PBEsol ΔSCF on r2SCAN geometries gives a Ga substitutional on Mg in B1 magnesium oxide (charge +1, atom: Mg with 6 O at 2.08 to 2.20 Å, 4.2 Å from the defect) (remark: such values missed their lab check, which had only other elements; the frozen core may make Mg's shifts 10 to 20% too large) a core-level Mg 2p binding-energy shift (relative to the perfect crystal) of 0.43 eV.
HSE06 ΔSCF on r2SCAN geometries predicts that Mg on C's site next to O on C's site in C (Fd-3m) (charge -2, atom: Mg with 1 O at 1.72 Å and 10 C at 1.85 to 2.58 Å, part of the defect) (remark: such values missed their lab check, which had only other elements; the frozen core may make Mg's shifts 10 to 20% too large) has a core-level Mg 2p binding-energy shift (relative to Mg on C's site at charge -2) of 1.04 eV.
PBEsol ΔSCF on r2SCAN geometries predicts that a N substitutional on O complexed with a Mg substitutional on Hf in ordered Hf₀.₅Zr₀.₅O₂ (Pc, monoclinic) (polar orthorhombic phase, Hf and Zr in alternate (001) planes, charge -1, on the O site with 2 Hf at 2.04 to 2.14 Å and 1 Zr at 2.17 Å, atom: Mg with 6 O at 1.97 to 2.45 Å and 1 N at 2.27 Å, part of the defect) (remark: such values missed their lab check, which had only other elements; the frozen core may make Mg's shifts 10 to 20% too large) has a core-level Mg 2p binding-energy shift (relative to Mg on Hf's site at charge -2) of -0.15 eV.
PBEsol ΔSCF on r2SCAN geometries predicts that the C self-interstitial complexed with a Mg substitutional on Si in 4H-silicon carbide (4H polytype, charge 0, on the Si site with 4 C at 1.88 to 1.89 Å and the C site with 4 Si at 1.88 to 1.90 Å, atom: Mg with 5 C at 2.03 to 2.26 Å, part of the defect) (remark: such values missed their lab check, which had only other elements; the frozen core may make Mg's shifts 10 to 20% too large) has a core-level Mg 2p binding-energy shift (relative to Mg on Si's site at charge -2) of 1.33 eV.
HSE06 ΔSCF on r2SCAN geometries gives a Mg substitutional on Si complexed with a Mg substitutional on Si in α-quartz silica (P3₂21, trigonal) (charge -2, atom: Mg with 4 O at 1.85 to 2.03 Å, part of the defect) (remark: such values missed their lab check, which had only other elements; the frozen core may make Mg's shifts 10 to 20% too large) a core-level Mg 2p binding-energy shift (relative to Mg on Si's site at charge -2) of 1.34 eV.
PBEsol ΔSCF on r2SCAN geometries predicts that a Mg substitutional on Ga complexed with a B substitutional on Ga in wurtzite gallium nitride (P6₃mc, hexagonal) (charge -1, atom: Mg with 4 N at 2.02 to 2.09 Å, part of the defect) (remark: such values missed their lab check, which had only other elements; the frozen core may make Mg's shifts 10 to 20% too large) has a core-level Mg 2p binding-energy shift (relative to Mg on Ga's site at charge -1) of 0.19 eV.
HSE06 ΔSCF on r2SCAN geometries predicts that a Mg substitutional on Zn complexed with a Mg substitutional on Zn in zincite (zinc oxide) (charge 0, atom: Mg with 4 O at 1.96 Å, part of the defect) (remark: such values missed their lab check, which had only other elements; the frozen core may make Mg's shifts 10 to 20% too large) has a core-level Mg 2p binding-energy shift (relative to Mg on Zn's site at charge 0) of 0.01 eV.
r2SCAN ΔSCF predicts that a Mg substitutional on Ti in anatase titanium dioxide (I4₁/amd, tetragonal) (charge 0, atom: Mg with 6 O at 1.94 to 2.51 Å, part of the defect) (remark: such values missed their lab check, which had only other elements; metastable, as the same atoms form a lower defect; the frozen core may make Mg's shifts 10 to 20% too large) has a core-level Mg 2p binding-energy shift (relative to Mg on Ti's site at charge -2) of 0.50 eV, an initial-state part of the Mg 2p shift (relative to Mg on Ti's site at charge -2) of 0.46 eV and a final-state (screening) part of the Mg 2p shift (relative to Mg on Ti's site at charge -2) of 0.04 eV.
r2SCAN ΔSCF predicts that C on Si's site next to Mg on Si's site in β-Si3N4 (P63/m) (charge 0, atom: Mg with 4 N at 1.93 to 2.07 Å, part of the defect) (remark: such values missed their lab check, which had only other elements; the frozen core may make Mg's shifts 10 to 20% too large) has a core-level Mg 2p binding-energy shift (relative to Mg on Si's site at charge -2) of 1.93 eV, an initial-state part of the Mg 2p shift (relative to Mg on Si's site at charge -2) of 1.89 eV and a final-state (screening) part of the Mg 2p shift (relative to Mg on Si's site at charge -2) of 0.04 eV.
PBEsol ΔSCF on r2SCAN geometries gives C on Al's site next to Mg on Al's site in α-Al2O3 (R-3c) (charge 0, atom: Mg with 6 O at 1.93 to 2.09 Å, part of the defect) (remark: such values missed their lab check, which had only other elements; the frozen core may make Mg's shifts 10 to 20% too large) a core-level Mg 2p binding-energy shift (relative to Mg on Al's site at charge -1) of 0.81 eV.
HSE06 ΔSCF on r2SCAN geometries gives a vacancy on the N sublattice complexed with a Mg substitutional on Al in wurtzite aluminum nitride (P6₃mc, hexagonal) (charge 0, atom: Mg with 3 N at 2.01 to 2.03 Å, part of the defect) (remark: such values missed their lab check, which had only other elements; the frozen core may make Mg's shifts 10 to 20% too large) a core-level Mg 2p binding-energy shift (relative to Mg on Al's site at charge -1) of 1.03 eV.
PBEsol ΔSCF on r2SCAN geometries gives a vacancy on the Zn sublattice complexed with a Mg substitutional on Zn in IGZO (P2/m, monoclinic) (Ga and Zn ordered in rows, charge -2, atom: Mg with 5 O at 1.96 to 2.08 Å, part of the defect) (remark: such values missed their lab check, which had only other elements; the frozen core may make Mg's shifts 10 to 20% too large) a core-level Mg 2p binding-energy shift (relative to Mg on Zn's site at charge 0) of -0.82 eV.
r2SCAN ΔSCF predicts that a vacancy on the O sublattice complexed with a Mg substitutional on Hf in monoclinic hafnia (P2₁/c, monoclinic) (charge 0, on the O site with 3 Hf at 2.04 to 2.14 Å, atom: Mg with 6 O at 2.05 to 2.28 Å, part of the defect) (remark: such values missed their lab check, which had only other elements; the frozen core may make Mg's shifts 10 to 20% too large) has a core-level Mg 2p binding-energy shift (relative to Mg on Hf's site at charge -2) of 0.64 eV, an initial-state part of the Mg 2p shift (relative to Mg on Hf's site at charge -2) of 0.68 eV and a final-state (screening) part of the Mg 2p shift (relative to Mg on Hf's site at charge -2) of -0.04 eV.
r2SCAN ΔSCF gives a Mg substitutional on In complexed with a F substitutional on O in bixbyite indium(III) oxide (Ia3̄, cubic) (charge 0, on the In site with 6 O at 2.18 Å, atom: Mg with 5 O at 2.06 to 2.14 Å and 1 F at 2.17 Å, part of the defect) (remark: such values missed their lab check, which had only other elements; the frozen core may make Mg's shifts 10 to 20% too large) a core-level Mg 2p binding-energy shift (relative to Mg on In's site at charge -1) of 0.53 eV, an initial-state part of the Mg 2p shift (relative to Mg on In's site at charge -1) of 0.49 eV and a final-state (screening) part of the Mg 2p shift (relative to Mg on In's site at charge -1) of 0.04 eV.
r2SCAN ΔSCF predicts that Mg on Ga's site next to interstitial Ga in β-Ga2O3 (C2/m) (charge +2, on the Ga site with 4 O at 1.84 to 1.87 Å and the Ga site with 6 O at 1.94 to 2.07 Å, atom: Mg with 6 O at 1.85 to 2.46 Å and 1 Ga at 2.55 Å, part of the defect) (remark: such values missed their lab check, which had only other elements; the frozen core may make Mg's shifts 10 to 20% too large) has a core-level Mg 2p binding-energy shift (relative to Mg on Ga's site at charge -1) of 1.90 eV, an initial-state part of the Mg 2p shift (relative to Mg on Ga's site at charge -1) of 1.95 eV and a final-state (screening) part of the Mg 2p shift (relative to Mg on Ga's site at charge -1) of -0.05 eV.
PBEsol ΔSCF on r2SCAN geometries gives a vacancy on the O sublattice complexed with a Mg substitutional on Zr in monoclinic zirconium dioxide (P2₁/c, monoclinic) (charge 0, on the O site with 3 Zr at 2.05 to 2.16 Å, atom: Mg with 6 O at 2.03 to 2.28 Å, part of the defect) (remark: such values missed their lab check, which had only other elements; the frozen core may make Mg's shifts 10 to 20% too large) a core-level Mg 2p binding-energy shift (relative to Mg on Zr's site at charge -2) of 0.38 eV.